Simulation summary

* orthorhombic CaAuP (Pnma, No. 62): DFT-r2SCAN m*_DOS (electrons) 0.59 m₀, 300 K effective density of conduction-band states NC 1.1e+19 cm^-3, energy separation between the two lowest conduction bands 0.49 eV, effective hole mass 0.80 m₀, effective hole mass for density of states calculations 2.1 m₀, NV (300 K) 7.5e+19 cm^-3
* tetragonal TbCrO4 (I41/a, No. 88): r²SCAN+U m*_DOS (electrons) 2.2 m₀, 300 K effective density of conduction-band states NC 8.1e+19 cm^-3, spacing of the two lowest conduction bands in the spin channel of the CBM 0.97 eV, effective hole mass 5.0 m₀, effective hole mass for density of states calculations 12 m₀, NV (300 K) 1.1e+21 cm^-3
* tetragonal Ba5Ho8Mn4O21 (I4/m, No. 87): r²SCAN+U m*_DOS (electrons) 4.7 m₀, 300 K effective density of conduction-band states NC 2.6e+20 cm^-3, spacing of the two lowest conduction bands in the spin channel of the CBM 0.24 eV, effective hole mass 28 m₀, effective hole mass for density of states calculations 17 m₀, NV (300 K) 1.7e+21 cm^-3
* triclinic SrBi6V4O20 (P-1, No. 2): DFT-r2SCAN m*_DOS (electrons) 4.4 m₀, 300 K effective density of conduction-band states NC 2.3e+20 cm^-3, energy separation between the two lowest conduction bands 0.11 eV, effective hole mass 3.7 m₀, effective hole mass for density of states calculations 5.6 m₀, NV (300 K) 3.3e+20 cm^-3